DFT results

When monoclinic CaPb<sub>2</sub>SnTe<sub>2</sub>S<sub>2</sub> (P2/m, monoclinic) is calculated with MACE-MPA-0 (machine-learned potential), the bulk modulus is 42 GPa. We ran DFT-r2SCAN on Hf3TaSiC (Aem2) and found that its bulk modulus is 180 GPa. When tetragonal AgAlSiTe<sub>4</sub> (I-4, tetragonal) is calculated with DFT-r2SCAN, the bulk modulus is 32 GPa. We ran SevenNet-l3i5 (machine-learned potential) on La4PSbAs2 (Cmmm) and found that its bulk modulus is 64 GPa. We ran PET-OMAD-S (machine-learned potential) on Pd3InSn2 (Cmcm) and found that its bulk modulus is 109 GPa. We ran DFT-PBEsol on Ag2CuAsO4 (P1) and found that its bulk modulus is 79 GPa. When monoclinic AlGa<sub>5</sub>P<sub>2</sub>As<sub>4</sub> (C2/m, monoclinic) is calculated with SevenNet-l3i5 (machine-learned potential), the bulk modulus is 68 GPa. When orthorhombic TiRh<sub>6</sub>Al<sub>5</sub> (Cmmm, orthorhombic) is calculated with DFT-PBEsol, the bulk modulus is 213 GPa. When Ru2Co3Ni5Ag6 (P1) is calculated with PET-OMat-S (machine-learned potential), the bulk modulus is 139 GPa. When Rh2PtIn (I4/mmm) is calculated with PET-OMAD-S (machine-learned potential), the bulk modulus is 232 GPa. We ran DFT-PBEsol on monoclinic In<sub>3</sub>Ga<sub>3</sub>P<sub>2</sub>As<sub>4</sub> (Pm, monoclinic) and found that its bulk modulus is 66 GPa. When HfAgCuIn (F-43m) is calculated with DFT-PBEsol, the bulk modulus is 130 GPa.